First-principles data

Q: What does DFT (r2SCAN) give for hexagonal Mg2Cu3Al (P6_3/mmc)?
A: The permittivity at 633 nm (ε1) is -6.7 and the permittivity at 633 nm (ε2) is 25.

Task: estimate the r²SCAN shifted to the HSE06 gap result for monoclinic Li2Cu2HfS4 (C2/m).
Answer: refractive index at 589 nm (nearly perpendicular to the ab plane) 2.72, refractive index at 589 nm (along b) 3.05 and refractive index at 589 nm (at 5° from a) 3.23

Q: What does hybrid DFT (HSE06) give for tetragonal Rb2K2OCl2 (I4/mmm)?
A: The calculated band gap is 2.13 eV.

Q: What does DFT (r2SCAN) give for tetragonal CaPdSi3 (I4mm)?
A: The mean Bader charge (Ca) is 1.41 e, the mean Bader charge (Pd) is -1.26 e and the mean Bader charge (Si) is -0.05 e.

Task: estimate the r²SCAN+rVV10 result for monoclinic Ba2SrGa2As4 (C2/m).
Answer: energy above hull 20 meV/atom, cohesive energy 3.80 eV/atom and density 5.31 g/cm³

Task: estimate the DFT (r2SCAN) result for monoclinic MgPd3Pt2 (P2_1/m).
Answer: energy of formation -0.35 eV per atom

Task: estimate the DFT (r2SCAN) result for tetragonal Sc3Cu2In (P4/mmm).
Answer: interband ε2 (3 eV) 11 and interband ε2 (5 eV) 9.3

Q: What does DFT (r2SCAN) give for orthorhombic BaSbO2Cl (Cmcm)?
A: The electron density of states mass is 1.6 m_e, the effective density of conduction states at 300 K is 5.1e+19 per cm³, the distance to the next conduction band is 0.89 eV, the hole mass is 3.2 m_e, the hole density of states mass is 6.0 m_e and the effective density of valence states at 300 K is 3.7e+20 per cm³.